DFT results

Hf3Fe2Ni (space group I4/mmm), I4/mmm order with 67% unlike pairs by DFT-LDA => mean density of states in a window of roughly ±0.4 eV centred on EF 0.818 states/eV per atom
Fe2CoGe (space group F-43m), +1% biaxial strain in the (110) plane by r2SCAN meta-GGA => V/N 11.8 Å³/atom
SnCuNi₂ (space group Pmmn) by DFT-LDA => formation energy from the elements -0.20 eV per atom
Zn₂SnCd₂Te₅ (space group Cm), Cm chemical order, 53% hetero-pairs by rev-vdW-DF2 (remark: doubtful: it includes the strain energy of another functional's geometry) => configurational energy (Imm2 ordering taken as zero) -4.022 meV atom⁻¹
Ga₄Cu₂S₆IBr (space group P1), under an applied pressure of 3 GPa by DFT (PBEsol) => electron effective mass m* 0.22 m0
Sn2CdBi2 (space group I4/mmm) by DFT-LDA => V/N 28.8 Å³/atom
PtSnTiS₆ (space group P-31c), constrained to the HfSnPtS₆ lattice by optB88-vdW => calculated lowest direct band-gap energy E_dir 0.684 eV
Co₇Cr (space group P4/mmm) by PET-OMat-S (machine-learned potential) => softest optical mode frequency at q = 0 (negative if unstable) 155.0 cm^-1
AlNb₂C MAX phase (space group P6₃/mmc) by PBEsol+DMFT => maximum dynamically screened moment of a d shell in the paramagnetic state 0.053 Bohr magnetons, largest equal-time local magnetic moment of any d shell 1.696 Bohr magnetons, quasiparticle mass enhancement factor m*/mb 1.077
CdZr3O (space group Cmcm), on the lattice of MgZr3O by PET-MAD-S 1.6 (machine-learned potential) => K0 116 GPa
ZrLa₂O₂ (space group I4/mmm) by HSE06 hybrid DFT => formation energy from the elements -1.82 eV per atom
CrCu3 (space group Pmmn) by PBEsol+DMFT (remark: not the ground state) => maximum dynamically screened moment of a d shell in the paramagnetic state 3.938 Bohr magnetons, largest equal-time local magnetic moment of any d shell 4.082 Bohr magnetons